Calculated properties

[SevenNet-l3i5 (machine-learned potential)] Mg2SiO4 (space group P-3m1), N substituting for O (site 1 of 2), 1 in 24: substitution energy E_sub = 5.5 eV
[r2SCAN] Ge2SiSn (space group R3m), point defect B_Si (site 2 of 2), substituted fraction x = 1/8 (remark: doubtful: it includes the strain energy of another functional's geometry): substitution energy E_sub = 1.3 eV
[PET-OMat-S+D3(BJ) (machine-learned potential)] H3Li2Rb (space group P-3m1), point defect Mg_Li, substituted fraction x = 1/8: substitution energy E_sub = 0.6 eV
[PBE+D3(BJ)] GaInPSb (space group Pm), point defect Cd_In (site 1 of 2), substituted fraction x = 1/8 (remark: doubtful: it includes the strain energy of another functional's geometry): substitution energy E_sub = 0.4 eV